{"compound": "1st intermediate of B-N cleavage by aq. HF2⁻ (B(OH)2-NHSiH3, cluster model for SiBN)", "system": "3 further explicit waters, etchant at 1 mol/L, associative path; at this point: adduct", "method": "B3LYP-D4/C-PCM", "B-N bond distance (bond to the leaving group) [Å]": 1.518, "length of the new B-F bond [Å]": 1.443, "angle of the new bond relative to the bond to the leaving group [deg]": 113}
{"compound": "B(OH)2–NHSiH3 molecule in water", "system": "initial state, bond at the dash not yet attacked", "method": "B3LYP-D4/C-PCM", "B-N bond distance (bond to the leaving group) [Å]": 1.428}
{"compound": "second transition state for B–N bond breaking in SiBN etching by liquid water (cluster model B(OH)2-NHSiH3)", "system": "3 further explicit waters, in pure water, associative path; at this point: 3 H transfers", "method": "B3LYP-D4/C-PCM", "B-N bond distance (bond to the leaving group) [Å]": 1.564, "magnitude of the imaginary frequency ν‡ [cm^-1]": 836}
{"compound": "first intermediate in the aqueous cleavage of the B-N bond of B(OH)2-NHBH2 (a cluster model of boron nitride) by HF2⁻", "system": "3 further explicit waters, etchant at 1 mol/L, associative path; at this point: adduct", "method": "B3LYP-D4/C-PCM", "B-N bond distance (bond to the leaving group) [Å]": 1.517, "length of the new B-F bond [Å]": 1.479, "angle of the new bond relative to the bond to the leaving group [deg]": 109}
{"compound": "the second transition state in the aqueous cleavage of the B-N bond of B(OH)2-NHSiH3 (a cluster model of SiBN) by H3PO4", "system": "3 further explicit waters, etchant at 1 mol/L, associative path; at this point: B-N breaks", "method": "B3LYP-D4/C-PCM", "B-N bond distance (bond to the leaving group) [Å]": 2.329, "magnitude of the imaginary frequency ν‡ [cm^-1]": 152}
{"compound": "the first intermediate in the aqueous cleavage of the B-N bond of B(OH)2-NHBH2 (a cluster model of boron nitride) by HF with H3O⁺", "system": "3 further explicit waters, etchant at 1 mol/L, its parts already together, associative path; at this point: adduct", "method": "B3LYP-D4/C-PCM", "B-N bond distance (bond to the leaving group) [Å]": 1.510, "length of the new B-F bond [Å]": 1.456, "angle of the new bond relative to the bond to the leaving group [deg]": 110}